DFT results

r2SCAN+rVV10//rev-vdW-DF2 gives MoOI4 adsorbed on Mo/Si-terminated tetragonal MoSi2(110) (remark: the same calculation in rev-vdW-DF2 missed its lab check on binding energies) a harmonic Gibbs free energy of adsorption at 10 Pa and 200 °C of -5.26 eV, a harmonic Gibbs free energy of adsorption at 10 Pa and 300 °C of -4.95 eV and a harmonic Gibbs free energy of adsorption at 10 Pa and 400 °C of -4.64 eV.

optB86b-vdW on r2SCAN geometries gives Mn migration by the interstitial mechanism in Ta2N [P-31m] (remark: not checked against measurements) a migration barrier within the (001) plane of 1.00 eV, a migration barrier in all three dimensions of 1.39 eV, a formation energy of the highest transition state for Mn migration, referenced to bulk Mn of 5.95 eV, a relative energy of the true interstitial configuration, referenced to the most stable configuration with the atom on a host site of 0.00 eV and an interstitial migration energy E_m along a path that never takes a substitutional site of 1.00 eV.

LAK + Landauer transport gives Si substituting for Al at the Σ3 (112)[1-10] symmetric tilt grain boundary in L12 Al3Sc (0.61 solutes per nm² of boundary) (remark: the same calculation in r2SCAN missed its lab check on pure metals' clean boundaries; may not be converged) a RA_doped − RA_clean of -0.010 fΩ m², a specific resistance of 1.77 fΩ m², a mean electron reflectivity of 49.8 % and a Landauer conductance per unit area of 0.2818 ×10¹⁵ S/m².

r2SCAN+rVV10 predicts that the etch step H2O2(g) → H2O (near the surface, with no covalent bond to it) + O (on the site's own Ge and its neighbour Si), with the surface's Ge-Si (the named bond) parted (the first reaction of H2O2 near the Ge-Si dimer bond of (*Si)2(*SiH)GeH; Ge in place of the reacting Si atom) on Si(100)-(2×1), with one H on each dimer atom (1.18 nm² cell) has a ZPE correction to E_a (from the adsorbed state) of -0.04 eV, a zero-point vibrational energy correction to the TS energy, with separated reactants as the zero of energy of -0.01 eV, a zero-point energy contribution to the adsorption energy prior to reaction of 0.03 eV and a ZPE correction to the reaction energy (separated reactants → product) of 0.04 eV.

optB88-vdW//r2SCAN+rVV10 predicts that the reaction Hf(NMe2)4 → C8H23HfN4* + H* (by C-H scission; Hf(NMe2)4 = tetrakis(dimethylamido)hafnium) at a full inhibitor layer of aniline (bound by aniline → C6H6N* + ½ H2; 1.9 per nm²) on pristine Ru(0001) (1.57 nm² of surface per supercell) (remark: not checked against measurements) has an apparent barrier (transition state vs. separated reactants) of -0.69 eV, an energy barrier with respect to the adsorbed state of 0.50 eV, an inhibitor-induced shift in transition-state energy (inhibited minus uninhibited surface, each at its best site) of 2.03 eV and a final-state energy with products adsorbed, relative to reactants at infinite separation of -1.12 eV.

LC-ωPBE-D3(BJ)/SMD//B3LYP-D4 predicts that water attack on cluster-modeled SiO₂ (Si(OH)₂F-OSi(OH)₃) with Si-O bond rupture in aqueous solution (alternative associative route rather than the lowest found, in neat water with 3 additional explicit waters) (remark: this method missed its lab check) has a free energy of activation ΔG_act (25 °C, max. rise from reactants or any prior minimum) of 54.5 kJ/mol.

ωB97M-V//ωB97X-D3(BJ) gives gaseous NiH (name: nickel monohydride) (remark: a ground state's spin is unsure) a Ni 4s component of the MO hosting the attached electron after geometry relaxation of the anion of 39 %, a H 1s component of the MO hosting the attached electron after geometry relaxation of the anion of 24 %, a Ni 3d component of the MO hosting the attached electron after geometry relaxation of the anion of 4 %, a fraction of the relaxed anion's excess-electron orbital outside the occupied free-atom shells of 33 % and a √⟨r²⟩ of the excess-electron orbital at the anion's equilibrium structure of 2.5 Å.

harmonic transition-state theory on RPBE//rev-vdW-DF2 gives the reaction Pt(CH3)2(cod)* → Pt(cyclo[CH2CH2CHCHCH2CHCHCH])(CH3)2* + H* on Si-terminated PtSi(011) (axes b < a < c) (cod: 1,5-cyclooctadiene) (remark: it probably has a faster way to split) a base-10 logarithm of the forward reaction rate constant in s⁻¹ at 200 °C of 0.7, a base-10 logarithm of the forward reaction rate constant in s⁻¹ at 300 °C of 2.8, a base-10 logarithm of the forward reaction rate constant in s⁻¹ at 400 °C of 4.4, a log10 of the reverse rate constant in s⁻¹ at 300 °C, per site at unit coverages of -2.8 and a log10 of the reactive sticking coefficient at 300 °C of -14.2.

r2SCAN predicts that Zn migration by the interstitial mechanism in wurtzite AlN [P63mc] (path: the lowest for long-range travel within one plane, charge 0) (remark: a rival form or path lies close; not checked against measurements) has a migration volume (positive if pressure raises the barrier) of 1.5 Å³, a dE_m/dε for in-plane biaxial strain, (001) plane (ε > 0 in tension) of 22 meV/%, a lowest (signed) strain coefficient of the migration energy among orientations, under uniaxial tension along [100] of -2 meV/% and a largest (most positive) strain coefficient of the migration energy among orientations, under uniaxial tension along [100] of 27 meV/%.

PBEsol + Landauer transport predicts that S at the Σ11 (332)[1-10] symmetric tilt grain boundary in fcc Cu (interstitial, 0.83 solute atoms per nm²) (remark: the same calculation in r2SCAN missed its lab check on pure metals' clean boundaries; may not be converged) has a RA_doped − RA_clean of 0.093 fΩ m², a specific resistance of 0.275 fΩ m², a mean electron reflectivity of 23.6 % and a Landauer conductance per unit area of 0.8571 ×10¹⁵ S/m².

rev-vdW-DF2 predicts that Cr interstitial impurity inside a free-standing trigonal-prismatic (2H) WSe₂ monolayer (remark: the same atoms are lower as another defect; such values missed their lab check) has a trap level E_t − E_v (0/−1) of 1.59 eV, a trap depth E_c − E_t (0/−1) of 0.01 eV and an absolute (0/-1) transition level (vacuum level = 0) of -3.73 eV.

RPBE-D3//r2SCAN+rVV10 predicts that AlMe2Cl adsorbed on bare rutile GeO2(110) (non-dissociative adsorption, θ = 0.93 nm⁻²) (remark: not checked against measurements; depends on the slab's thickness; counts from the monomer, though the vapour can be largely dimers; at best metastable, as a reacted form is lower in r2SCAN+rVV10) has an E_ads (negative for stable adsorption) of -1.89 eV.

transition-state theory with Eckart tunneling on ωB97M-V//ωB97X-D3(BJ) predicts that the gas-phase reaction MoOF4 + cyclo[OSiH2OSiH2] → MoO(OSiH2OSiH2F)F3 (second reactant: a molecular model of a siloxane ring of two Si; surface modeled: silica) (remark: not checked against measurements; overstated, as the saddle lies below the reactants) has a log10(k_∞/k_coll) at 100 °C of -1.0, a log10(k_∞/k_coll) at 200 °C of -1.9, a log10(k_∞/k_coll) at 300 °C of -2.4 and a log10(k_∞/k_coll) at 400 °C of -2.8.

transition-state theory on HSE06-D3(BJ)//r2SCAN+rVV10 gives the reaction O-Hf(NEtMe)3* + H2O → O-Hf(NEtMe)2(OH)* + HNEtMe (co-reactant's ligand exchange; following O-H* + Hf(NEtMe)4 → O-Hf(NEtMe)3* + HNEtMe; the grafted Hf is bonded to two O and one OH of the surface) on hydroxylated monoclinic ZrO₂(001) surface with a bridging OH density of 7.5 nm⁻² (slab model with a 1.07 nm² lateral cell) (remark: r2SCAN+rVV10 missed its lab check on barriers; a higher saddle may lie on the way; the barrier may be largely the molecule's release from another site) a lg(r/s⁻¹) per free surface site, gas → TS, 1 Torr, 100 °C of 2.1, a lg(r/s⁻¹) per free surface site, gas → TS, 1 Torr, 200 °C of 2.0, a lg(r/s⁻¹) per free surface site, gas → TS, 1 Torr, 300 °C of 1.9, a lg(r/s⁻¹) per free surface site, gas → TS, 1 Torr, 400 °C of 1.9, a log10[k(100 °C)/s⁻¹], starting from the adsorbed state of 2.3 and a log10[k(200 °C)/s⁻¹], starting from the adsorbed state of 4.4.

PBEsol + Boltzmann transport with a constant mean free path gives orthorhombic RhGe [Pnma, No. 62] (at the r2SCAN equilibrium geometry, lattice constants ordered b < a < c) (remark: the same calculation in r2SCAN missed its lab check; so anisotropic that a polycrystal's value can lie far from the mean) a Hall carrier density at 295 K from the absolute value of the average Hall coefficient of 2.55 ×10²² cm⁻³ and a μ_H/λ at 295 K (mean free path λ in nm) of 1.74 cm² V⁻¹ s⁻¹.

HSE06 on r2SCAN geometries predicts that an O atom (bonded to 2 In and 2 Zn; 3.95 Å from the defect) at interstitial H (charge +1; as a hydroxyl; nearest metals In at 2.3 Å, Zn at 2.4 Å, Zn at 2.4 Å, Ga at 2.7 Å and In at 2.8 Å) in a-InGaZnO₄ (cooling rate 3 K/ps) (remark: such values missed their lab check; a learned potential made the glass; includes a lasting rearrangement of the glass) has a NQCC C_Q for ¹⁷O of -2.30 MHz.

r2SCAN-D4//ωB97X-D3(BJ) gives the gas-phase dissociative electron attachment e⁻ + Ti(MeCp)F3 → Ti(MeCp)F2⁻ + F (remark: not checked against measurements; a ground state's spin is unsure) a thermochemical onset at 0 K of 5.14 eV.

r2SCAN gives tetragonal Pt₂Si [I4/mmm, No. 139] (remark: not checked against measurements) an unbound Schottky defect formation energy per f.u. of 3.49 eV, a formation energy of a well-separated antisite pair of 5.75 eV, a platinum vacancy-interstitial pair formation energy, defects far apart of 4.03 eV and a silicon vacancy-interstitial pair formation energy, defects far apart of 4.28 eV.

r2SCAN gives an In atom (bonded to 6 O at 2.10 to 2.32 Å) (the higher in coupling of 2 such) in In-Ga-Zn oxide (amorphous, 10:1:1 metal atomic ratio) (quenched structure 2, no defects) (remark: such values missed their lab check, which had only other elements; a learned potential made the glass) a nuclear quadrupole interaction constant C_Q(¹¹⁵In) of 136 MHz and a quadrupolar asymmetry parameter η_Q of 0.63.

scalar-relativistic LDA gives an isolated pair of neutral P and Xe atoms (lowest electronic state found, relative to the separate atoms) (remark: not checked against measurements) an interaction potential at an internuclear distance of 0.6 Å of 878.6 eV, an interaction potential at an internuclear distance of 0.7 Å of 533.0 eV, an interaction potential at an internuclear distance of 0.8 Å of 336.0 eV, an interaction potential at an internuclear distance of 0.9 Å of 223.2 eV, an interaction potential at an internuclear distance of 1 Å of 153.7 eV and an interaction potential at an internuclear distance of 1.1 Å of 107.1 eV.

r2SCAN+rVV10 predicts that the reaction Si-CH3 + HBr → Si-Br + CH4 of one molecule with one Si-CH3 bond in organosilica glass (SiCOH) with Si:CH3 = 3:2 (model composition Si₂₇C₁₈O₄₅H₅₄) (molecule alongside one representative 1.85 Å linkage but not yet reacted, for attack on Si (linked to 3 O, 1 C) with C leaving (linked to 3 H, 1 Si, at 108°/112°/113° to the bond)) (remark: the glass is a bond-switching model) has a Bader charge on the attacked Si atom of 3.15 e, a leaving C Bader charge of -0.78 e, a q_Bader(Br of the molecule) of -0.23 e and a Bader charge of the transferred hydrogen of 0.22 e.

PBEsol gives antipolar orthorhombic (Pbca) Hf₀.₅Zr₀.₅O₂ doped with 3.12 cat.% Ti (unstressed, disorder represented by a single Zr₁₆Hf₁₅TiO₆₄ quasirandom cell) (remark: not checked against measurements) an energy referenced to the polar Pca21 structure of -13.0 meV per formula unit.

r2SCAN on r2SCAN+rVV10 geometries gives a surface Al atom (bonded to 6 Ni and 2 Al, and to N of the adsorbate; 0.2 Å above the adsorbate-free surface's top heavy atom) beside intact adsorbed pyridine on bare NiAl(110) (coverage 1.08 per nm²) a ground-state QTAIM charge of Al of 1.75 e and a final-state Bader charge of Al, including the core-hole charge of 0.34 e.

HSE06 on r2SCAN+rVV10 geometries gives tetragonal (P42/nmc) ZrO2 with uncompensated vacancies on 4.69% of the O sites (stress-free, Zr32O61 cell) (remark: not checked against measurements) a ΔE_HOMO relative to the polar Pca2_1 phase, aligned at the anions of 0.62 eV and a CBM relative to the polar Pca21 phase's CBM, anion-aligned of 0.18 eV.